{"compound": "bare Ru(0001)", "system": "C atom (in C6H18HfN3; bonded to 3 H and N; C-N 1.44 Å) of the adsorbed product of the step Hf(NMe2)4 → Hf(NMe2)3* + NMe2*, coverage 0.99 per nm²", "method": "r2SCAN ΔSCF on r2SCAN+rVV10 geometries", "remark": "not checked against measurements; the product may have lower forms; the hole is probably overscreened in this small cell; a charge-transfer final state, so the main line may lie higher", "core-level C 1s binding-energy shift (relative to C bonded to 3 H and N in gaseous Hf(NMe2)4, a mean over 8 such atoms, after adding the adsorbate-free surface's work function) [eV]": -0.14, "final-state (screening) part of the C 1s shift (relative to C bonded to 3 H and N in gaseous Hf(NMe2)4, a mean over 8 such atoms, after adding the adsorbate-free surface's work function) [eV]": -1.67}
{"compound": "4H-SiC(11-20)/SiO2 interface structure", "system": "C atom (bonded to 3 Si at 1.77 to 1.78 Å; 2.1 Å from the defect's centre; 2.0 Å into the 4H-SiC from the interface) at a Si vacancy (charge -3; spin moment 1 μB; 3.8 Å into the 4H-SiC from the interface) in a stack", "method": "r2SCAN ΔSCF on HSE06 geometries", "remark": "atoms' shifts narrowly missed their lab check; one small model of the interface; the mean of any spin-split line", "C 1s binding energy shift with respect to the average in the interior of defect-free 4H-SiC [eV]": -3.02}
{"compound": "α-cristobalite SiO2(101) surface with 4.9 single silanol groups per nm²", "system": "C atom (in C10H28GeO2SbSi2; bonded to 2 H, O and C; one of 2 alike) of the adsorbed product of the step O-Ge(OEt)3* + Sb(SiMe3)3 → O-Ge(OEt)2(Sb(SiMe3)2)* + SiMe3(OEt) (earlier: Ge(OEt)4 binds at O-H and loses OEt as EtOH), surface concentration Γ = 0.61 nm⁻²", "method": "r2SCAN ΔSCF on r2SCAN+rVV10 geometries", "remark": "not checked against measurements; the product may have lower forms; less sure, as electrons probably drifted into a level that the hole pulls down", "core-level C 1s binding-energy shift (relative to C bonded to 2 H, O and C in gaseous Ge(OEt)4) [eV]": 0.09, "final-state (screening) part of the C 1s shift (relative to C bonded to 2 H, O and C in gaseous Ge(OEt)4) [eV]": -0.81}
{"compound": "bare θ-TaN(0001), ending in Ta", "system": "C atom (in CH2O; bonded to H and O, and to 3 Ta of the surface) of reacted HCOOH (split into CH2O (on Ta) and O (on Ta)), surface concentration Γ = 1.12 nm⁻²", "method": "r2SCAN ΔSCF on r2SCAN+rVV10 geometries", "remark": "not checked against measurements; the surface is metastable, as it has a lower form; other products may be lower", "EB(C 1s) + φ(adsorbate-free surface) − EB(C 1s of gaseous HCOOH, site bonded to H and 2 O) [eV]": -6.19, "initial-state part of the C 1s shift (relative to C bonded to H and 2 O in gaseous HCOOH, after adding the adsorbate-free surface's work function) [eV]": -1.24, "final-state (screening) part of the C 1s shift (relative to C bonded to H and 2 O in gaseous HCOOH, after adding the adsorbate-free surface's work function) [eV]": -4.95}
{"compound": "clean Cu(111) surface", "system": "C atom (in C4H12N2Ti; bonded to 3 H and N; C-N 1.45 Å) of the adsorbed product of the step Ti(NMe2)3* → Ti(NMe2)2* + NMe2* (earlier: Ti(NMe2)4 dissociates at its bond to NMe2), surface concentration Γ = 1.14 nm⁻²", "method": "RPBE ΔSCF on r2SCAN+rVV10 geometries", "remark": "not checked against measurements; the product may have lower forms", "core-level C 1s binding-energy shift (relative to C bonded to 3 H and N in gaseous Ti(NMe2)4, a mean over 8 such atoms, after adding the adsorbate-free surface's work function) [eV]": -0.20}
{"compound": "silicon (111) surface with one OH bonded to every outermost atom", "system": "C atom (in C2H6In; bonded to 3 H and In; one of 2 alike) of reacted InMe3 (split into C2H7InO (with OH from the slab, with no bond to the surface) and CH3 (on Si)), surface concentration Γ = 0.87 nm⁻²", "method": "r2SCAN ΔSCF on r2SCAN+rVV10 geometries", "remark": "not checked against measurements; an idealized termination; other products may be lower", "C 1s BE shift relative to C coordinated to 3 H and one In in trimethylindium (TMI) vapor [eV]": -0.37, "initial-state C 1s chemical shift relative to C bonded to 3 H and In in gaseous trimethylindium (InMe3) [eV]": 0.71, "final-state (screening) part of the C 1s shift relative to C bonded to 3 H and In in gaseous InMe3 [eV]": -1.08}
{"compound": "bare NiAl(110)", "system": "C atom (bonded to 2 H, N and C) of intact adsorbed EtNH2, coverage 1.08 per nm²", "method": "RPBE ΔSCF on r2SCAN+rVV10 geometries", "remark": "not checked against measurements; the hole is probably overscreened in this small cell", "core-level C 1s binding-energy shift (relative to C bonded to 2 H, N and C in gaseous EtNH2, after adding the adsorbate-free surface's work function) [eV]": -0.55}
{"compound": "hydroxylated (0001) slab of wurtzite ZnO (bridging OH: 5.6 nm⁻²)", "system": "C atom (in CH3Zn; bonded to 3 H and Zn) of the adsorbed product of the step O-H* + ZnMe2 → O-ZnMe* + CH4, surface concentration Γ = 0.92 nm⁻²", "method": "PBEsol ΔSCF on r2SCAN+rVV10 geometries", "remark": "not checked against measurements; the slab has an unscreened polarization field; the product may have lower forms", "core-level C 1s binding-energy shift (relative to C bonded to 3 H and Zn in gaseous ZnMe2) [eV]": -2.47}
{"compound": "gaseous 1,3-butadiene", "system": "C atom (bonded to H and 2 C; one of 2 alike), isolated gas-phase molecule", "method": "CCSD(T) with a fixed core hole on r2SCAN+rVV10 geometries", "carbon 1s core-electron binding energy shift (ΔCEBE) from C bonded to 4 H in gaseous CH4 [eV]": 0.00}
{"compound": "bare TiN(100)", "system": "C atom (in C12H29N3Ta; bonded to 3 H and C; one of 7 alike) of the adsorbed product of the step Ta(NtBu)(NEt2)3 → Ta(NtBu)(NEt2)2* + NEt2*, coverage 0.86 per nm²", "method": "r2SCAN ΔSCF on r2SCAN+rVV10 geometries", "remark": "not checked against measurements; the product may have lower forms; the hole is probably overscreened in this small cell", "core-level C 1s binding-energy shift (relative to C bonded to 3 H and C in gaseous Ta(NtBu)(NEt2)3, C-C 1.53 Å, after adding the adsorbate-free surface's work function) [eV]": -1.18, "final-state (screening) part of the C 1s shift (relative to C bonded to 3 H and C in gaseous Ta(NtBu)(NEt2)3, C-C 1.53 Å, after adding the adsorbate-free surface's work function) [eV]": -1.90}
{"compound": "0.5 ML O(3-fold hollow)/Mo(110)-(2×1)", "system": "C atom (in C6H6, which has no bond to the surface; bonded to H and 2 C; one of 6 alike) of reacted (benzene)(1,3-cyclohexadiene)ruthenium (split into C6H8Ru (on Mo and O) and C6H6 (with no bond to the surface)), surface concentration Γ = 0.89 nm⁻²", "method": "PBEsol ΔSCF on r2SCAN+rVV10 geometries", "remark": "not checked against measurements; other products may be lower; a charge-transfer final state, so the main line may lie higher", "core-level C 1s binding-energy shift (relative to C bonded to H, 2 C and Ru in gaseous Ru(C6H6)(chd), a mean over 6 such atoms, after adding the adsorbate-free surface's work function) [eV]": -1.01}
{"compound": "adsorbate-free Ge(100) with buckled Ge-Ge dimers in a p(2×2) arrangement", "system": "C atom (bonded to 3 H and C) of intact adsorbed Pt(MeCp)Me3, surface concentration Γ = 0.78 nm⁻²", "method": "PBEsol ΔSCF on r2SCAN+rVV10 geometries", "remark": "not checked against measurements; partly dissociated, with a bond stretched by over 18%; at best metastable, as a reacted form is lower", "core-level C 1s binding-energy shift (relative to C bonded to 3 H and C in gaseous Pt(MeCp)Me3) [eV]": -1.06}
{"compound": "BN", "space_group": "F-43m", "system": "C on B's site next to C on N's site, charge 0, atom: C with 1 C at 1.50 Å and 3 N at 1.53 Å, part of the defect", "method": "HSE06 ΔSCF on r2SCAN geometries", "remark": "such values missed their lab check", "ΔEB(C 1s) relative to C_N (q = -1) [eV]": 7.84}
{"compound": "amorphous InGaZnO4 surface at a coverage of 6.9 OH per nm²", "system": "C atom (in C12H29N3Ta; bonded to 2 H, N and C; one of 4 alike) of the adsorbed product of the step O-H* + Ta(NtBu)(NEt2)3 → O-Ta(NtBu)(NEt2)2* + HNEt2, surface concentration Γ = 0.86 nm⁻²", "method": "r2SCAN ΔSCF on r2SCAN+rVV10 geometries", "remark": "not checked against measurements; one small patch, and a learned potential made the glass; the surface is metastable, as it has a lower form; the product may have lower forms", "core-level C 1s binding-energy shift (relative to C bonded to 2 H, N and C in gaseous Ta(NtBu)(NEt2)3, a mean over 6 such atoms) [eV]": -0.57, "initial-state part of the C 1s shift (relative to C bonded to 2 H, N and C in gaseous Ta(NtBu)(NEt2)3, a mean over 6 such atoms) [eV]": 0.28, "final-state (screening) part of the C 1s shift (relative to C bonded to 2 H, N and C in gaseous Ta(NtBu)(NEt2)3, a mean over 6 such atoms) [eV]": -0.85}
{"compound": "clean (110)-oriented GaAs surface", "system": "C atom (bonded to 3 H and Si; one of 2 alike) of intact adsorbed SiMe2(NMe2)2, surface concentration Γ = 0.74 nm⁻²", "method": "PBEsol ΔSCF on r2SCAN+rVV10 geometries", "remark": "not checked against measurements", "C 1s binding energy shift relative to C bonded to 3 H and one Si in gas-phase SiMe2(NMe2)2 [eV]": -0.06}
{"compound": "clean (10-10)-oriented AlN surface", "system": "C atom (in C2H6N; bonded to 3 H and N; C-N 1.44 Å) of the adsorbed product of the step Hf(NMe2)4 → Hf(NMe2)3* + NMe2*, surface concentration Γ = 1.08 nm⁻²", "method": "r2SCAN ΔSCF on r2SCAN+rVV10 geometries", "remark": "not checked against measurements; the product may have lower forms", "core-level C 1s binding-energy shift relative to C bonded to 3 H and N in gaseous Hf(NMe2)4, a mean over 8 such atoms [eV]": -0.47, "initial-state C 1s binding energy shift vs. C bonded to 3 H and N in gas-phase Hf(NMe2)4, mean of 8 such atoms [eV]": 0.98, "ΔEFS(C 1s) vs. ⟨C(3 H, N)⟩ over 8 atoms in Hf(NMe2)4(g) [eV]": -1.45}
{"compound": "Ir(111)-(2×2) with 0.25 ML of O in fcc sites", "system": "C atom (bonded to 3 H and N; C-N 1.45 Å; one of 4 alike) of intact adsorbed ZrCp(NMe2)3, surface concentration Γ = 0.98 nm⁻²", "method": "r2SCAN ΔSCF on r2SCAN+rVV10 geometries", "remark": "not checked against measurements; the hole is probably overscreened in this small cell; a charge-transfer final state, so the main line may lie higher", "C 1s binding energy plus the adsorbate-free surface's work function, minus the 1s binding energy of C bonded to 3 H and N in gas-phase ZrCp(NMe2)3 [eV]": 0.19}
{"compound": "gaseous 2,3-dimethyl-1,3-butadiene (dmbd)", "system": "C atom (bonded to 3 H and C; one of 2 alike), isolated gas-phase molecule", "method": "CCSD(T) with a fixed core hole on r2SCAN+rVV10 geometries", "carbon 1s core-electron binding energy shift (ΔCEBE) from C bonded to 4 H in gaseous CH4 [eV]": -0.19}
{"compound": "4H-SiC", "system": "C(Si)-F(C) pair, 4H polytype, charge -3, on the Si site with 4 C at 1.89 to 1.90 Å, atom: C with 3 Si at 1.76 to 1.77 Å, 2.4 Å from the defect", "method": "HSE06 ΔSCF on r2SCAN geometries", "remark": "such values missed their lab check", "C 1s XPS chemical shift vs. the equivalent site in the defect-free crystal [eV]": -3.34, "ΔEB(C 1s) relative to the perfect-crystal C site average [eV]": -3.31}
{"compound": "hydroxylated α-Al2O3(0001), with 15.3 bridging OH per nm²", "system": "C atom (in C7H9Ru; bonded to H, 2 C and Ru; one of 4 alike) of the adsorbed product of the step O-H* + Ru(EtCp)2 → O-Ru(EtCp)* + EtCpH, coverage 0.73 per nm²", "method": "r2SCAN ΔSCF on r2SCAN+rVV10 geometries", "remark": "not checked against measurements; the product may have lower forms", "core-level C 1s binding-energy shift (relative to C bonded to H, 2 C and Ru in gaseous Ru(EtCp)2, the lower in binding energy of 2 such) [eV]": -1.32, "initial-state part of the C 1s shift (relative to C bonded to H, 2 C and Ru in gaseous Ru(EtCp)2, the lower in binding energy of 2 such) [eV]": -0.70, "final-state (screening) part of the C 1s shift (relative to C bonded to H, 2 C and Ru in gaseous Ru(EtCp)2, the lower in binding energy of 2 such) [eV]": -0.62}
{"compound": "bare Ni(111)", "system": "C atom (in C6H18N3Ti; bonded to 3 H and N; one of 6 alike) of the adsorbed product of the step Ti(NMe2)4 → Ti(NMe2)3* + NMe2*, coverage 1.20 per nm²", "method": "PBEsol ΔSCF on r2SCAN+rVV10 geometries", "remark": "not checked against measurements; the product may have lower forms; the hole is probably overscreened in this small cell; a charge-transfer final state, so the main line may lie higher", "core-level C 1s binding-energy shift (relative to C bonded to 3 H and N in gaseous Ti(NMe2)4, a mean over 8 such atoms, after adding the adsorbate-free surface's work function) [eV]": 0.46}
{"compound": "hydroxylated monoclinic ZrO2(-111), with 4.5 bridging OH per nm²", "system": "C atom (bonded to 3 C) of intact adsorbed benzaldehyde, coverage 0.75 per nm²", "method": "HSE06 ΔSCF on r2SCAN+rVV10 geometries", "remark": "not checked against measurements; a bond of the surface opens", "core-level C 1s binding-energy shift (relative to C bonded to 3 C in gaseous benzaldehyde) [eV]": -1.24}
{"compound": "clean Co(0001) surface", "system": "C atom (bonded to 3 H and C) of intact adsorbed EtI, surface concentration Γ = 1.19 nm⁻²", "method": "RPBE ΔSCF on r2SCAN+rVV10 geometries", "remark": "not checked against measurements; at best metastable, as a reacted form is lower; the hole is probably overscreened in this small cell", "core-level C 1s binding-energy shift (relative to C bonded to 3 H and C in gaseous EtI, after adding the adsorbate-free surface's work function) [eV]": -1.22}
{"compound": "clean (110)-oriented RuAl surface", "system": "C atom (bonded to 3 H and N, and to Ru of the surface; one of 4 alike) of intact adsorbed Ta(NMe2)5, surface concentration Γ = 1.00 nm⁻²", "method": "r2SCAN ΔSCF on r2SCAN+rVV10 geometries", "remark": "not checked against measurements; at best metastable, as a reacted form is lower", "C 1s binding energy plus the adsorbate-free surface's work function, minus the 1s binding energy of C bonded to 3 H and N in gas-phase Ta(NMe2)5 [eV]": -0.87}